Calculated properties

titanium hafnium niobium oxide (TiHf2NbO8) in #25 by PBEsol+DMFT -> largest lasting moment of a d shell in the paramagnet 0.136 μB, largest instantaneous moment of a d shell 1.429 μB
intermetallic CaFe4Al8 in #12, V_{Al}^{0} center (14-fold site), periodic cell with 26 atoms by PBEsol+DMFT -> largest lasting moment of a d shell in the paramagnet 1.180 μB, largest instantaneous moment of a d shell 1.995 μB
NiC2N2S2 in #12, Pt_{Ni} center, substitution level 1/4 by PBEsol+DMFT -> largest lasting moment of a d shell in the paramagnet 1.762 μB, largest instantaneous moment of a d shell 1.844 μB
Mn2Ga2Ge in P-3m1 by PBEsol+DMFT -> largest lasting moment of a d shell in the paramagnet 1.679 μB, largest instantaneous moment of a d shell 2.479 μB, mass enhancement of the quasiparticles 3.825
RuFeAl2 in Fm-3m, Ge substituting for Al, 1 in 16 by PBEsol+DMFT (remark: doubtful: the result may owe much to the strain of another method's geometry) -> largest lasting moment of a d shell in the paramagnet 1.586 μB, largest instantaneous moment of a d shell 2.135 μB
Zr3Fe2Ir in P4/mmm by PBEsol+DMFT -> largest lasting moment of a d shell in the paramagnet 0.633 μB, largest instantaneous moment of a d shell 1.805 μB, mass enhancement of the quasiparticles 1.759
Mg6Ir2Rh, (0001) film, about 8 Å thick (on the ordered crystal's own axes), with Hg for the outermost Mg by PBEsol+DMFT -> largest lasting moment of a d shell in the paramagnet 0.060 μB, largest instantaneous moment of a d shell 0.934 μB, mass enhancement of the quasiparticles 1.026
lithium lanthanum iron oxide (LiLa2FeO6) in #148, Ba_{La} center, substitution level 1/8 by PBEsol+DMFT (remark: not the ground state) -> largest lasting moment of a d shell in the paramagnet 2.788 μB, largest instantaneous moment of a d shell 3.069 μB
CuAl2-type NiTa2 in #140, Ge_{Ni} center, x_Ge = 25% by PBEsol+DMFT -> largest lasting moment of a d shell in the paramagnet 0.062 μB, largest instantaneous moment of a d shell 1.092 μB
intermetallic CaLaCo4 in #216, La_{Ca}^{0} center, periodic cell with 24 atoms by PBEsol+DMFT -> largest lasting moment of a d shell in the paramagnet 0.598 μB, largest instantaneous moment of a d shell 1.539 μB
hafnium zirconium titanium nitride (HfZr2Ti2N5) in #71 by PBEsol+DMFT -> largest lasting moment of a d shell in the paramagnet 0.143 μB, largest instantaneous moment of a d shell 1.445 μB, mass enhancement of the quasiparticles 1.163
nickel oxide (Ni3O4) in #65, V_{Ni}^{0} center (site 2 of 2), periodic cell with 28 atoms by PBEsol+DMFT -> largest lasting moment of a d shell in the paramagnet 1.582 μB, largest instantaneous moment of a d shell 1.758 μB
intermetallic Co3Ni5 in #10 by PBEsol+DMFT -> largest lasting moment of a d shell in the paramagnet 1.089 μB, largest instantaneous moment of a d shell 1.690 μB, mass enhancement of the quasiparticles 2.478
silver rhodium bromide (Ag2RhBr6) in #162 by PBEsol+DMFT -> largest lasting moment of a d shell in the paramagnet 0.000 μB, largest instantaneous moment of a d shell 1.146 μB
intermetallic Nb2CrPt9 in #123, V_{Pt}^{0} center (site 2 of 4), periodic cell with 24 atoms by PBEsol+DMFT -> largest lasting moment of a d shell in the paramagnet 4.252 μB, largest instantaneous moment of a d shell 4.349 μB
nickel tungsten oxide in #12, Ga_{Ni} center (site 2 of 2), substitution level 1/4 by PBEsol+DMFT -> largest lasting moment of a d shell in the paramagnet 1.862 μB, largest instantaneous moment of a d shell 1.911 μB
HgMnC4N4Se4 in #82 by PBEsol+DMFT -> largest lasting moment of a d shell in the paramagnet 4.646 μB, largest instantaneous moment of a d shell 4.686 μB
V2Nb5CN6 in #156 by PBEsol+DMFT -> largest lasting moment of a d shell in the paramagnet 0.099 μB, largest instantaneous moment of a d shell 1.691 μB
molybdenum(III) bromide in #59, Cu_{i}^{0} center, periodic cell with 32 atoms by PBEsol+DMFT -> largest lasting moment of a d shell in the paramagnet 2.190 μB, largest instantaneous moment of a d shell 2.547 μB
Cu2HgSiS4 in Pmn21, Cr substituting for Hg, 1 in 4 by PBEsol+DMFT -> largest lasting moment of a d shell in the paramagnet 4.518 μB, largest instantaneous moment of a d shell 4.575 μB
copper(II) metasilicate in #51, Ca_{Cu} center, substitution level 1/8 by PBEsol+DMFT (remark: not the ground state) -> largest lasting moment of a d shell in the paramagnet 0.866 μB, largest instantaneous moment of a d shell 0.940 μB
silver chromium gallium fluoride (Ag2CrGaF8) in #65, (010) face, 7.6 Å thick film by PBEsol+DMFT -> largest lasting moment of a d shell in the paramagnet 2.942 μB, largest instantaneous moment of a d shell 3.022 μB
intermetallic CoAl3(11-20) in #164, 8.4 Å thick film by PBEsol+DMFT -> largest lasting moment of a d shell in the paramagnet 0.698 μB, largest instantaneous moment of a d shell 1.432 μB, mass enhancement of the quasiparticles 1.778
elemental iron in #139 by PBEsol+DMFT -> largest lasting moment of a d shell in the paramagnet 0.581 μB, largest instantaneous moment of a d shell 1.906 μB